First-principles data

crystal	case	method	remark	intrinsic activation energy of the surface step, from the adsorbed reactant [eV]	apparent activation energy relative to the gas-phase reactant [eV]
reaction Ru(CH2CHCHCH2)(PhEt)* → Ru(CH2CHCHCH2)* + PhEt* on Ru(0001) precovered with 0.6 PhEt per nm²	1.59 nm² cell, PhEt: ethylbenzene	r2SCAN+rVV10//rev-vdW-DF2	the same calculation in rev-vdW-DF2 missed its lab check on clean surfaces' barriers	0.23	-3.04